Relaxed structures from a DFT study of these cases:
- an N vacancy with added 2 H near the interface of pseudomorphic Al0.25Ga0.75N on GaN(0001)
- an N vacancy near the interface of pseudomorphic Al0.25Ga0.75N on GaN(0001)

They can include metastable forms and reference structures, such as a clean host or a free molecule. Learned potentials proposed many of the starting structures, and made any amorphous part.

A periodic cell (Al20Ga140H2N159, net moment 1 μB), relaxed in r2SCAN:
321
Lattice="12.7344 0 0 0 11.0283 0 0 0 25.7721" pbc="T T T"
N 3.183 1.84 0.676
N 6.371 1.837 0.702
N 9.545 1.838 0.662
N 12.724 1.835 0.699
N 1.588 4.593 0.723
N 4.774 4.593 0.724
N 7.957 4.598 0.703
N 11.134 4.596 0.701
N 3.183 7.36 0.7
N 6.373 7.356 0.659
N 9.546 7.356 0.708
N 12.726 7.355 0.655
N 1.59 10.102 0.698
N 4.775 10.104 0.703
N 7.96 10.109 0.711
N 11.134 10.107 0.706
Ga 1.582 0.911 1.305
Ga 4.782 0.914 1.313
Ga 7.964 0.919 1.335
Ga 11.126 0.917 1.326
Ga 3.182 3.67 1.333
Ga 6.379 3.67 1.326
Ga 9.544 3.668 1.327
Ga 12.715 3.669 1.319
Ga 7.954 6.436 1.334
Ga 11.14 6.438 1.323
Ga 1.581 6.453 1.307
Ga 4.784 6.451 1.308
Ga 3.182 9.196 1.336
Ga 6.369 9.185 1.333
Ga 9.547 9.188 1.347
Ga 12.727 9.187 1.324
N 1.572 0.901 3.259
N 4.791 0.907 3.269
N 7.956 0.919 3.292
N 11.126 0.915 3.281
N 6.385 3.667 3.279
N 9.539 3.67 3.282
N 12.702 3.665 3.27
N 7.954 6.432 3.293
N 11.135 6.436 3.277
N 1.582 6.465 3.263
N 4.785 6.46 3.263
N 3.182 9.201 3.288
N 6.37 9.191 3.29
N 9.544 9.188 3.299
N 12.723 9.194 3.279
N 3.18 3.675 3.351
Ga 3.178 1.757 3.847
Ga 1.518 4.637 3.832
Ga 4.839 4.638 3.846
Ga 6.37 1.835 3.933
Ga 9.544 1.838 3.935
Ga 12.719 1.822 3.905
Ga 7.965 4.597 3.937
Ga 11.115 4.601 3.914
Ga 3.189 7.365 3.908
Ga 6.377 7.363 3.938
Ga 9.547 7.352 3.936
Ga 12.712 7.367 3.917
Ga 1.579 10.097 3.927
Ga 4.782 10.102 3.933
Ga 7.959 10.111 3.937
Ga 11.134 10.109 3.931
N 3.174 1.801 5.831
N 12.727 1.814 5.849
N 1.547 4.618 5.818
N 4.798 4.617 5.834
N 6.356 1.845 5.888
N 9.542 1.84 5.887
Ga 3.174 3.676 5.859
N 7.945 4.594 5.891
N 11.119 4.6 5.859
N 9.549 7.348 5.889
N 3.199 7.364 5.853
N 6.365 7.355 5.89
N 12.72 7.359 5.861
N 1.586 10.108 5.88
N 4.775 10.122 5.886
N 7.955 10.112 5.89
N 11.136 10.104 5.883
Ga 1.573 0.913 6.53
Ga 4.775 0.925 6.545
Ga 7.953 0.92 6.537
Ga 11.129 0.91 6.526
Ga 12.692 3.648 6.465
Ga 6.361 3.674 6.547
Ga 9.541 3.677 6.537
Ga 4.771 6.447 6.534
Ga 7.958 6.434 6.539
Ga 11.143 6.429 6.536
Ga 1.595 6.475 6.471
Ga 3.183 9.2 6.528
Ga 6.364 9.196 6.537
Ga 9.546 9.186 6.536
Ga 12.727 9.189 6.535
H 3.053 3.789 7.793
N 12.672 3.622 8.376
N 1.611 6.503 8.386
N 1.592 0.925 8.474
N 7.94 0.923 8.486
N 11.125 0.903 8.473
N 4.745 0.954 8.492
N 6.328 3.689 8.495
N 9.532 3.674 8.486
N 4.779 6.433 8.477
N 7.96 6.432 8.488
N 11.161 6.419 8.487
N -0.001 9.19 8.485
N 3.189 9.208 8.475
N 6.359 9.201 8.486
N 9.547 9.181 8.488
N 3.088 3.739 8.805
Ga 6.354 1.847 9.146
Ga 9.542 1.833 9.13
Ga 12.717 1.822 9.115
Ga 7.95 4.595 9.142
Ga 11.14 4.573 9.146
Ga 1.393 4.706 9.051
Ga 9.565 7.338 9.135
Ga 0.021 7.351 9.149
Ga 3.194 7.369 9.123
Ga 6.373 7.362 9.133
Ga 1.589 10.11 9.133
Ga 4.773 10.129 9.139
Ga 7.959 10.109 9.134
Ga 11.141 10.099 9.135
Ga 3.152 1.815 9.223
Ga 4.791 4.641 9.234
H 0.691 5.029 10.395
N 6.371 1.842 11.092
N 9.55 1.822 11.077
N 12.718 1.775 11.059
N 3.17 1.88 11.14
N 11.173 4.548 11.101
N 4.774 4.602 11.147
N 7.969 4.585 11.09
N 0.081 7.309 11.101
N 9.586 7.324 11.085
N 3.248 7.4 11.063
N 6.394 7.358 11.079
N 1.601 10.113 11.083
N 4.793 10.146 11.087
N 7.97 10.104 11.084
N 11.158 10.074 11.084
Ga 1.594 0.924 11.741
Ga 7.96 0.915 11.728
Ga 11.135 0.89 11.724
Ga 4.764 0.959 11.749
Ga 0.122 3.616 11.729
Ga 6.36 3.678 11.74
Ga 9.57 3.66 11.732
Ga 1.747 6.308 11.744
Ga 4.798 6.442 11.742
Ga 7.98 6.425 11.726
Ga 11.2 6.399 11.721
Ga 0.031 9.153 11.729
Ga 3.2 9.212 11.717
Ga 6.372 9.196 11.725
Ga 9.563 9.166 11.713
Ga 2.974 3.835 11.813
N 1.623 0.933 13.701
N 4.752 0.937 13.705
N 7.993 0.933 13.687
N 11.113 0.928 13.684
N 9.553 3.633 13.691
N 6.377 3.674 13.682
N 12.73 3.668 13.702
N 7.937 6.447 13.685
N 11.185 6.444 13.686
N 1.574 6.457 13.73
N 4.818 6.458 13.7
N 0.008 9.151 13.689
N 3.193 9.194 13.665
N 6.374 9.154 13.685
N 9.556 9.182 13.659
N 3.201 3.636 13.778
Ga 0.001 1.831 14.314
Al 3.188 1.837 14.307
Ga 6.373 1.837 14.312
Al 9.556 1.833 14.29
Ga 1.597 4.593 14.33
Ga 4.784 4.596 14.316
Ga 7.967 4.591 14.305
Ga 11.146 4.589 14.304
Al 0.011 7.348 14.29
Ga 9.564 7.344 14.296
Ga 3.194 7.356 14.315
Al 6.378 7.352 14.291
Ga 1.598 10.105 14.306
Ga 4.783 10.109 14.305
Ga 7.967 10.105 14.298
Ga 11.149 10.102 14.297
N 3.187 1.826 16.204
N 9.555 1.834 16.185
N 0.001 7.351 16.19
N 6.377 7.352 16.186
N 0.002 1.866 16.272
N 6.373 1.871 16.268
N 1.56 4.576 16.29
N 4.818 4.58 16.279
N 7.934 4.575 16.263
N 11.173 4.576 16.267
N 3.193 7.389 16.273
N 9.556 7.385 16.256
N 1.627 10.086 16.265
N 4.751 10.088 16.264
N 7.996 10.089 16.257
N 11.115 10.087 16.257
Ga 1.6 0.916 16.867
Ga 4.774 0.918 16.865
Ga 7.97 0.919 16.859
Ga 11.139 0.917 16.86
Al 0 3.673 16.86
Ga 3.189 3.667 16.858
Al 6.373 3.675 16.861
Ga 9.555 3.666 16.86
Ga 1.59 6.437 16.861
Ga 4.79 6.437 16.865
Ga 7.96 6.434 16.858
Ga 11.152 6.434 16.86
Ga 0.003 9.179 16.859
Al 3.189 9.189 16.861
Ga 6.373 9.181 16.859
Al 9.555 9.186 16.851
N 9.553 9.187 18.744
N 1.626 0.935 18.826
N 4.747 0.935 18.824
N 7.995 0.935 18.818
N 11.11 0.934 18.82
N 3.188 3.635 18.823
N 9.552 3.635 18.82
N -0.001 3.672 18.755
N 6.372 3.673 18.755
N 1.562 6.453 18.823
N 4.813 6.452 18.825
N 7.929 6.45 18.818
N 11.178 6.45 18.82
N 6.371 9.15 18.818
N 0.002 9.15 18.819
N 3.187 9.19 18.754
Ga 0.001 1.841 19.418
Al 3.186 1.837 19.417
Ga 6.371 1.842 19.418
Al 9.553 1.835 19.415
Ga 1.589 4.59 19.413
Ga 4.783 4.59 19.416
Ga 7.957 4.59 19.416
Ga 11.149 4.59 19.416
Al 0.002 7.35 19.415
Ga 3.187 7.357 19.417
Al 6.371 7.351 19.416
Ga 9.554 7.357 19.413
Ga 1.599 10.104 19.417
Ga 4.774 10.104 19.417
Ga 7.968 10.103 19.413
Ga 11.138 10.103 19.414
N 3.185 1.837 21.309
N 9.551 1.836 21.305
N 0.001 7.35 21.307
N 6.369 7.351 21.307
N 0 1.874 21.379
N 6.369 1.875 21.379
N 1.56 4.574 21.377
N 4.809 4.574 21.379
N 7.927 4.575 21.377
N 11.176 4.575 21.377
N 3.185 7.388 21.379
N 9.551 7.39 21.373
N 1.625 10.089 21.378
N 4.745 10.089 21.377
N 7.993 10.088 21.373
N 11.109 10.088 21.374
Ga 1.599 0.922 21.972
Ga 4.77 0.921 21.973
Ga 7.967 0.92 21.97
Ga 11.135 0.92 21.969
Al 0.001 3.675 21.973
Ga 3.184 3.668 21.973
Al 6.368 3.675 21.974
Ga 9.551 3.666 21.97
Ga 1.586 6.434 21.971
Ga 4.784 6.435 21.972
Ga 7.955 6.436 21.97
Ga 11.148 6.436 21.969
Ga -0.001 9.182 21.969
Al 3.185 9.189 21.971
Ga 6.37 9.182 21.971
Al 9.551 9.188 21.972
N 1.627 0.939 23.933
N 4.739 0.939 23.934
N 7.994 0.936 23.928
N 11.104 0.937 23.928
N 3.183 3.635 23.937
N 9.548 3.633 23.928
N -0.001 3.677 23.87
N 6.365 3.676 23.871
N 1.555 6.451 23.933
N 4.812 6.451 23.935
N 7.925 6.453 23.928
N 11.174 6.453 23.927
N 6.369 9.15 23.929
N 12.731 9.15 23.926
N 3.184 9.19 23.863
N 9.548 9.189 23.866
Al 3.183 1.838 24.538
Ga 6.37 1.84 24.52
Al 9.548 1.837 24.534
Ga 12.729 1.839 24.517
Ga 1.588 4.592 24.528
Ga 4.778 4.591 24.529
Ga 7.957 4.595 24.522
Ga 11.141 4.594 24.52
Ga 3.183 7.358 24.518
Al 6.371 7.353 24.532
Ga 9.548 7.357 24.526
Al 12.729 7.353 24.529
Ga 1.593 10.103 24.517
Ga 4.773 10.104 24.521
Ga 7.963 10.106 24.528
Ga 11.135 10.105 24.524

A periodic cell (Al20Ga140H2N159, net moment 1 μB), relaxed in r2SCAN:
321
Lattice="12.7344 0 0 0 11.0283 0 0 0 25.7721" pbc="T T T"
N 3.178 1.833 0.664
N 6.359 1.836 0.71
N 9.538 1.832 0.662
N 12.725 1.833 0.709
N 1.581 4.59 0.71
N 4.769 4.591 0.71
N 7.945 4.592 0.708
N 11.133 4.59 0.709
N 12.727 7.349 0.663
N 3.177 7.351 0.711
N 6.36 7.351 0.666
N 9.539 7.352 0.708
N 1.587 10.102 0.707
N 4.767 10.104 0.712
N 7.95 10.104 0.712
N 11.13 10.101 0.708
Ga 1.591 0.914 1.323
Ga 4.764 0.916 1.332
Ga 7.952 0.916 1.334
Ga 11.124 0.914 1.324
Ga 3.176 3.666 1.328
Ga 6.358 3.671 1.343
Ga 9.536 3.664 1.324
Ga 12.724 3.671 1.337
Ga 1.579 6.433 1.328
Ga 4.774 6.434 1.33
Ga 7.943 6.433 1.333
Ga 11.136 6.436 1.323
Ga 3.177 9.187 1.344
Ga 6.358 9.181 1.339
Ga 9.539 9.186 1.345
Ga 12.726 9.181 1.327
N 1.586 0.905 3.274
N 4.765 0.911 3.285
N 7.942 0.911 3.288
N 11.118 0.904 3.276
N 3.173 3.667 3.283
N 6.353 3.666 3.291
N 9.526 3.664 3.275
N 12.716 3.666 3.289
N 1.58 6.431 3.283
N 4.769 6.431 3.283
N 7.942 6.429 3.287
N 11.128 6.435 3.274
N 3.175 9.186 3.294
N 6.354 9.182 3.294
N 9.534 9.183 3.294
N 12.723 9.184 3.279
Ga 3.173 1.825 3.91
Ga 6.352 1.831 3.929
Ga 9.532 1.828 3.915
Ga 12.719 1.811 3.89
Ga 1.579 4.589 3.904
Ga 4.766 4.593 3.913
Ga 7.939 4.59 3.919
Ga 11.112 4.595 3.889
Ga 3.179 7.348 3.915
Ga 6.355 7.348 3.934
Ga 9.533 7.346 3.921
Ga 12.719 7.349 3.91
Ga 1.58 10.097 3.922
Ga 4.765 10.105 3.932
Ga 7.944 10.103 3.93
Ga 11.129 10.095 3.919
N 12.713 1.789 5.835
N 11.091 4.6 5.834
N 3.171 1.821 5.859
N 6.346 1.832 5.885
N 9.527 1.823 5.865
N 1.568 4.582 5.864
N 4.766 4.596 5.864
N 7.929 4.591 5.872
N 3.181 7.35 5.866
N 6.354 7.349 5.888
N 9.53 7.344 5.875
N 12.717 7.349 5.859
N 1.579 10.09 5.877
N 4.762 10.107 5.888
N 7.943 10.102 5.886
N 11.127 10.082 5.873
Ga 12.669 3.637 6.392
Ga 1.585 0.902 6.494
Ga 4.756 0.914 6.531
Ga 7.936 0.91 6.52
Ga 11.111 0.89 6.488
Ga 3.186 3.658 6.462
Ga 6.345 3.671 6.522
Ga 9.513 3.662 6.488
Ga 1.581 6.446 6.464
Ga 4.763 6.428 6.522
Ga 7.943 6.425 6.521
Ga 11.128 6.433 6.493
Ga 3.174 9.182 6.525
Ga 6.351 9.186 6.528
Ga 9.532 9.177 6.521
Ga 12.722 9.177 6.525
N 12.618 3.606 8.312
N 1.592 0.906 8.448
N 11.095 0.87 8.439
N 3.179 3.671 8.414
N 9.494 3.652 8.438
N 1.59 6.432 8.419
N 11.141 6.436 8.447
N 4.742 0.929 8.489
N 7.931 0.911 8.475
N 6.335 3.675 8.477
N 4.767 6.431 8.474
N 7.949 6.426 8.477
N 3.174 9.179 8.481
N 6.349 9.193 8.483
N 9.534 9.173 8.479
N 12.733 9.163 8.486
Ga 1.518 4.551 8.774
Ga 12.697 1.773 9.002
Ga 11.075 4.591 9.004
Ga 6.344 1.838 9.12
Ga 9.528 1.82 9.099
Ga 3.154 1.868 9.134
Ga 4.747 4.6 9.128
Ga 7.929 4.588 9.115
Ga 0.017 7.316 9.132
Ga 3.177 7.339 9.131
Ga 9.547 7.337 9.116
Ga 6.359 7.353 9.117
Ga 1.587 10.102 9.12
Ga 4.758 10.118 9.127
Ga 7.946 10.103 9.118
Ga 11.134 10.075 9.117
H 1.202 4.326 10.311
N 12.701 1.766 10.966
N 11.089 4.596 10.969
N 6.359 1.849 11.076
N 9.549 1.822 11.058
N 3.125 1.988 11.093
N 4.8 4.623 11.077
N 7.967 4.596 11.072
N 0.109 7.241 11.091
N 9.587 7.334 11.073
N 3.223 7.385 11.078
N 6.395 7.379 11.07
N 1.597 10.13 11.078
N 7.967 10.113 11.074
N 11.17 10.065 11.075
N 4.769 10.169 11.082
Ga 0.009 3.663 11.227
Ga 7.949 0.922 11.711
Ga 11.136 0.888 11.7
Ga 1.585 0.96 11.706
Ga 4.729 0.999 11.716
Ga 6.364 3.688 11.705
Ga 9.551 3.661 11.7
Ga 7.977 6.437 11.71
Ga 11.193 6.406 11.704
Ga 4.806 6.458 11.713
Ga 0.046 9.127 11.712
Ga 3.191 9.209 11.707
Ga 6.362 9.219 11.713
Ga 9.559 9.175 11.7
Ga 3.085 3.926 11.81
Ga 1.763 6.241 11.808
H 0.226 3.803 13.023
N 9.559 9.194 13.649
N 7.998 0.948 13.674
N 11.127 0.941 13.667
N 1.621 0.952 13.677
N 4.741 0.961 13.679
N 9.573 3.648 13.669
N 6.383 3.687 13.656
N 11.192 6.444 13.675
N 4.825 6.466 13.685
N 7.943 6.458 13.674
N 0.012 9.148 13.676
N 3.197 9.208 13.658
N 6.374 9.171 13.675
N 3.21 3.659 13.777
N 1.59 6.473 13.777
N 0.03 3.693 14.039
Al 9.563 1.843 14.279
Al 3.187 1.855 14.304
Ga 6.372 1.851 14.294
Ga 4.809 4.613 14.323
Ga 7.971 4.601 14.291
Al 0.017 7.353 14.303
Ga 3.214 7.382 14.323
Al 6.383 7.366 14.28
Ga 9.565 7.357 14.289
Ga 1.602 10.114 14.293
Ga 4.784 10.132 14.291
Ga 7.968 10.118 14.29
Ga 11.153 10.104 14.287
Ga 0.009 1.787 14.369
Ga 11.107 4.629 14.37
Ga 1.686 4.654 14.453
N 3.186 1.841 16.202
N 9.562 1.845 16.176
N 0.002 7.358 16.201
N 6.381 7.362 16.176
N 9.56 7.394 16.249
N 7.999 10.1 16.247
N 11.117 10.095 16.247
N 0.005 1.857 16.31
N 6.375 1.883 16.253
N 4.828 4.591 16.279
N 7.94 4.582 16.251
N 11.163 4.593 16.31
N 3.206 7.405 16.28
N 1.631 10.096 16.255
N 4.755 10.104 16.251
N 1.595 4.6 16.373
Al 9.556 9.195 16.849
Ga 1.611 0.918 16.888
Ga 4.779 0.929 16.863
Ga 7.972 0.929 16.853
Ga 11.133 0.918 16.878
Al 0.007 3.681 16.878
Ga 3.216 3.669 16.899
Al 6.382 3.683 16.861
Ga 9.549 3.671 16.88
Ga 4.799 6.449 16.873
Ga 7.963 6.443 16.855
Ga 1.601 6.47 16.898
Ga 11.151 6.454 16.887
Ga 0.005 9.192 16.863
Al 3.197 9.205 16.861
Ga 6.376 9.192 16.854
N 9.554 9.194 18.741
N 1.632 0.94 18.837
N 4.75 0.943 18.82
N 7.996 0.942 18.811
N 11.107 0.938 18.829
N 3.199 3.638 18.847
N 9.55 3.638 18.83
N 0.001 3.678 18.768
N 6.376 3.68 18.751
N 1.565 6.469 18.847
N 4.817 6.459 18.827
N 7.931 6.456 18.813
N 11.179 6.461 18.836
N 0.003 9.16 18.821
N 3.19 9.2 18.752
N 6.372 9.157 18.811
Ga 0.002 1.846 19.427
Al 3.193 1.838 19.433
Ga 6.373 1.848 19.421
Al 9.55 1.839 19.427
Ga 1.593 4.598 19.424
Ga 4.793 4.598 19.43
Ga 7.957 4.598 19.426
Ga 11.15 4.596 19.428
Al 0.003 7.363 19.433
Ga 3.194 7.37 19.43
Al 6.375 7.358 19.419
Ga 9.551 7.365 19.424
Ga 1.602 10.108 19.43
Ga 4.777 10.112 19.421
Ga 7.969 10.11 19.415
Ga 11.138 10.107 19.425
N 3.186 1.837 21.317
N 9.549 1.839 21.312
N -0.001 7.356 21.317
N 6.37 7.356 21.306
N -0.001 1.876 21.383
N 6.369 1.878 21.377
N 1.56 4.578 21.382
N 4.812 4.58 21.384
N 7.926 4.579 21.38
N 11.174 4.578 21.383
N 3.188 7.394 21.384
N 9.549 7.393 21.378
N 1.625 10.09 21.384
N 4.745 10.092 21.377
N 7.992 10.092 21.372
N 11.108 10.09 21.379
Ga 1.598 0.923 21.982
Ga 4.772 0.923 21.981
Ga 7.964 0.923 21.979
Ga 11.134 0.923 21.98
Al 0 3.678 21.98
Ga 3.185 3.671 21.98
Al 6.368 3.677 21.982
Ga 9.549 3.67 21.98
Ga 1.587 6.439 21.979
Ga 4.785 6.44 21.981
Ga 7.952 6.439 21.98
Ga 11.147 6.439 21.98
Al 3.186 9.193 21.983
Ga 6.368 9.185 21.977
Al 9.548 9.192 21.98
Ga 12.733 9.185 21.983
N 1.623 0.938 23.935
N 4.738 0.937 23.934
N 7.988 0.936 23.932
N 11.102 0.937 23.933
N 3.18 3.635 23.934
N 9.545 3.634 23.934
N 6.363 3.674 23.871
N 12.73 3.675 23.871
N 1.554 6.453 23.934
N 4.808 6.453 23.935
N 7.919 6.453 23.933
N 11.171 6.453 23.934
N 6.364 9.149 23.932
N 12.73 9.149 23.935
N 3.182 9.19 23.872
N 9.544 9.19 23.869
Al 3.18 1.836 24.54
Ga 6.363 1.84 24.533
Al 9.544 1.835 24.539
Ga 12.729 1.84 24.531
Ga 1.584 4.592 24.531
Ga 4.775 4.592 24.532
Ga 7.949 4.593 24.531
Ga 11.14 4.591 24.53
Ga 3.18 7.356 24.532
Al 6.363 7.352 24.542
Ga 9.544 7.356 24.531
Al 12.73 7.351 24.539
Ga 1.592 10.105 24.531
Ga 4.769 10.105 24.534
Ga 7.957 10.105 24.534
Ga 11.132 10.104 24.531

A periodic cell (Al20Ga140H2N159, charge +2, net moment 1 μB), relaxed in r2SCAN:
321
Lattice="12.7344 0 0 0 11.0283 0 0 0 25.7721" pbc="T T T"
N 3.178 1.839 0.688
N 6.367 1.836 0.706
N 9.543 1.837 0.666
N 12.721 1.834 0.706
N 1.585 4.592 0.737
N 4.768 4.592 0.736
N 7.954 4.596 0.707
N 11.132 4.596 0.708
N 3.178 7.359 0.708
N 6.367 7.354 0.665
N 9.543 7.354 0.713
N 12.722 7.353 0.663
N 1.586 10.099 0.708
N 4.769 10.101 0.709
N 7.956 10.107 0.714
N 11.133 10.105 0.712
Ga 1.576 0.909 1.306
Ga 4.779 0.91 1.31
Ga 7.961 0.918 1.329
Ga 11.123 0.916 1.326
Ga 3.177 3.669 1.338
Ga 6.375 3.668 1.322
Ga 9.541 3.667 1.324
Ga 12.71 3.667 1.32
Ga 7.95 6.435 1.33
Ga 11.137 6.437 1.326
Ga 1.577 6.452 1.31
Ga 4.777 6.452 1.312
Ga 3.178 9.192 1.341
Ga 6.365 9.184 1.329
Ga 9.543 9.188 1.343
Ga 12.723 9.183 1.327
N 1.562 0.895 3.267
N 4.787 0.899 3.271
N 7.951 0.917 3.292
N 11.123 0.913 3.287
N 6.38 3.663 3.28
N 9.534 3.667 3.286
N 12.695 3.661 3.28
N 7.947 6.43 3.293
N 11.133 6.433 3.289
N 1.575 6.461 3.275
N 4.773 6.462 3.275
N 3.175 9.191 3.302
N 6.364 9.187 3.292
N 9.539 9.186 3.3
N 12.718 9.186 3.291
N 3.172 3.671 3.386
Ga 3.173 1.74 3.839
Ga 1.502 4.638 3.832
Ga 4.842 4.64 3.84
Ga 6.365 1.83 3.922
Ga 9.538 1.833 3.924
Ga 12.713 1.82 3.906
Ga 7.96 4.595 3.923
Ga 11.108 4.598 3.91
Ga 3.175 7.357 3.92
Ga 6.371 7.362 3.93
Ga 9.539 7.351 3.924
Ga 12.71 7.361 3.925
Ga 1.573 10.091 3.925
Ga 4.776 10.095 3.927
Ga 7.953 10.109 3.925
Ga 11.128 10.105 3.924
N 3.169 1.79 5.835
Ga 3.167 3.665 5.801
N 1.537 4.607 5.839
N 4.79 4.613 5.84
N 6.349 1.838 5.885
N 9.536 1.833 5.883
N 12.721 1.817 5.865
N 7.936 4.593 5.885
N 11.113 4.596 5.869
N 3.172 7.346 5.887
N 9.538 7.348 5.885
N 12.725 7.347 5.889
N 6.353 7.351 5.89
N 1.58 10.104 5.888
N 4.764 10.111 5.89
N 7.947 10.108 5.886
N 11.132 10.099 5.885
Ga 1.57 0.91 6.517
Ga 4.771 0.916 6.527
Ga 7.946 0.914 6.52
Ga 11.12 0.905 6.511
Ga 12.684 3.65 6.463
Ga 6.356 3.667 6.523
Ga 9.526 3.67 6.51
Ga 1.581 6.441 6.506
Ga 4.765 6.441 6.524
Ga 7.948 6.431 6.521
Ga 11.127 6.431 6.516
Ga 3.174 9.192 6.521
Ga 6.359 9.191 6.523
Ga 9.537 9.185 6.52
Ga 12.72 9.186 6.523
H 3.158 3.771 7.768
N 12.659 3.638 8.412
N 1.588 0.923 8.479
N 4.748 0.935 8.487
N 7.937 0.921 8.477
N 11.123 0.903 8.47
N 6.335 3.68 8.483
N 9.517 3.667 8.467
N 1.582 6.419 8.487
N 4.77 6.432 8.482
N 7.949 6.433 8.479
N 11.138 6.43 8.478
N 3.174 9.185 8.483
N 6.356 9.198 8.479
N 9.539 9.186 8.479
N 12.73 9.182 8.485
N 3.134 3.711 8.78
Ga 1.431 4.603 9.042
Ga 6.355 1.84 9.128
Ga 9.533 1.83 9.11
Ga 12.708 1.811 9.094
Ga 7.944 4.598 9.115
Ga 11.09 4.592 9.091
Ga 3.186 7.351 9.12
Ga 6.37 7.366 9.119
Ga 9.542 7.351 9.117
Ga 12.723 7.352 9.124
Ga 1.583 10.104 9.121
Ga 4.77 10.112 9.12
Ga 7.951 10.112 9.118
Ga 11.131 10.097 9.114
Ga 3.165 1.794 9.187
Ga 4.822 4.642 9.197
H 1.074 4.443 10.698
N 6.367 1.847 11.082
N 9.551 1.833 11.064
N 12.727 1.814 11.054
N 3.167 1.899 11.124
N 4.832 4.631 11.122
N 7.964 4.606 11.069
N 11.102 4.6 11.052
N 0.057 7.302 11.082
N 9.57 7.348 11.072
N 3.226 7.375 11.073
N 6.385 7.372 11.07
N 1.597 10.124 11.078
N 4.782 10.141 11.075
N 7.965 10.115 11.072
N 11.158 10.087 11.07
Ga 1.592 0.928 11.747
Ga 4.783 0.94 11.747
Ga 7.961 0.917 11.723
Ga 11.123 0.889 11.717
Ga 12.578 3.596 11.705
Ga 6.407 3.674 11.74
Ga 9.523 3.666 11.721
Ga 7.971 6.443 11.723
Ga 11.155 6.435 11.725
Ga 0.016 9.181 11.726
Ga 3.2 9.227 11.719
Ga 6.376 9.206 11.724
Ga 9.552 9.185 11.71
Ga 3.285 3.729 11.828
Ga 1.684 6.513 11.812
Ga 4.815 6.467 11.754
N 0.028 3.691 13.607
N 1.631 0.941 13.689
N 4.756 0.943 13.691
N 7.999 0.943 13.675
N 11.123 0.943 13.668
N 3.218 3.641 13.746
N 9.566 3.644 13.671
N 6.387 3.681 13.673
N 1.579 6.471 13.726
N 4.823 6.465 13.698
N 7.94 6.456 13.676
N 11.186 6.456 13.674
N 0.01 9.157 13.675
N 3.194 9.199 13.658
N 6.377 9.163 13.677
N 9.56 9.195 13.65
Ga 0.01 1.837 14.303
Al 3.197 1.827 14.317
Ga 6.382 1.842 14.318
Al 9.559 1.841 14.287
Ga 1.613 4.603 14.312
Ga 4.815 4.615 14.342
Ga 7.978 4.604 14.313
Ga 11.15 4.607 14.3
Ga 3.217 7.375 14.338
Al 6.388 7.365 14.299
Ga 9.559 7.36 14.303
Al 12.731 7.365 14.306
Ga 1.6 10.109 14.313
Ga 4.79 10.115 14.313
Ga 7.97 10.116 14.303
Ga 11.149 10.113 14.301
N 3.192 1.838 16.195
N 9.56 1.842 16.174
N 0.007 1.884 16.244
N 11.187 4.579 16.242
N 0.006 7.358 16.186
N 6.38 7.359 16.184
N 9.561 7.392 16.25
N 11.121 10.097 16.248
N 6.377 1.878 16.262
N 1.567 4.58 16.253
N 4.821 4.586 16.276
N 7.941 4.582 16.258
N 3.196 7.395 16.273
N 1.63 10.095 16.257
N 4.753 10.095 16.259
N 7.999 10.096 16.251
Ga 1.603 0.926 16.87
Ga 4.78 0.925 16.875
Ga 7.976 0.926 16.866
Ga 11.143 0.928 16.861
Al 0.008 3.681 16.864
Ga 3.193 3.672 16.871
Al 6.382 3.679 16.871
Ga 9.562 3.671 16.863
Ga 1.592 6.442 16.87
Ga 4.797 6.446 16.881
Ga 7.964 6.442 16.868
Ga 11.155 6.44 16.866
Ga 0.006 9.189 16.869
Al 3.192 9.199 16.871
Ga 6.378 9.189 16.869
Al 9.559 9.195 16.856
N 0.006 3.679 18.747
N 9.557 9.193 18.742
N 1.627 0.942 18.818
N 4.748 0.941 18.823
N 7.998 0.941 18.815
N 11.116 0.942 18.811
N 3.188 3.642 18.819
N 9.558 3.641 18.812
N 6.374 3.679 18.754
N 1.564 6.454 18.818
N 4.815 6.457 18.826
N 7.932 6.456 18.817
N 11.181 6.453 18.814
N 0.005 9.155 18.817
N 3.188 9.195 18.755
N 6.373 9.156 18.818
Ga 0.004 1.848 19.425
Al 3.188 1.841 19.424
Ga 6.374 1.847 19.427
Al 9.557 1.841 19.418
Ga 1.591 4.594 19.427
Ga 4.787 4.594 19.427
Ga 7.961 4.595 19.424
Ga 11.154 4.594 19.424
Al 0.004 7.354 19.421
Ga 3.188 7.362 19.427
Al 6.374 7.356 19.425
Ga 9.556 7.363 19.421
Ga 1.601 10.11 19.426
Ga 4.776 10.109 19.427
Ga 7.971 10.109 19.421
Ga 11.14 10.109 19.42
N 3.185 1.841 21.311
N 9.553 1.84 21.304
N 0.002 7.353 21.307
N 6.369 7.354 21.311
N 0.002 1.878 21.38
N 6.369 1.877 21.381
N 1.561 4.577 21.381
N 4.809 4.577 21.382
N 7.928 4.577 21.378
N 11.178 4.577 21.377
N 3.185 7.39 21.381
N 9.553 7.392 21.374
N 1.625 10.093 21.379
N 4.745 10.092 21.38
N 7.994 10.092 21.375
N 11.11 10.092 21.374
Ga 1.6 0.925 21.98
Ga 4.769 0.924 21.98
Ga 7.968 0.923 21.975
Ga 11.136 0.923 21.975
Al 0.001 3.678 21.982
Ga 3.185 3.67 21.983
Al 6.368 3.678 21.981
Ga 9.552 3.669 21.975
Ga 1.585 6.437 21.98
Ga 4.784 6.438 21.98
Ga 7.956 6.439 21.976
Ga 11.149 6.439 21.976
Ga -0.001 9.184 21.975
Al 3.184 9.192 21.977
Ga 6.37 9.185 21.977
Al 9.552 9.191 21.977
N 1.625 0.939 23.94
N 4.736 0.939 23.94
N 7.993 0.938 23.931
N 11.103 0.938 23.931
N 3.181 3.636 23.945
N 9.548 3.635 23.931
N 6.363 3.678 23.876
N 12.733 3.678 23.877
N 1.554 6.451 23.94
N 4.809 6.451 23.941
N 7.923 6.454 23.932
N 11.173 6.454 23.932
N 3.181 9.19 23.869
N 6.366 9.151 23.933
N 9.548 9.19 23.87
N 12.73 9.15 23.931
Al 3.181 1.839 24.545
Ga 6.368 1.84 24.522
Al 9.547 1.837 24.537
Ga 12.727 1.84 24.522
Ga 1.586 4.592 24.536
Ga 4.776 4.593 24.536
Ga 7.955 4.596 24.524
Ga 11.139 4.595 24.524
Ga 3.181 7.359 24.524
Al 6.369 7.354 24.536
Ga 9.547 7.358 24.529
Al 12.727 7.353 24.535
Ga 1.591 10.102 24.524
Ga 4.77 10.103 24.525
Ga 7.961 10.107 24.529
Ga 11.135 10.106 24.528
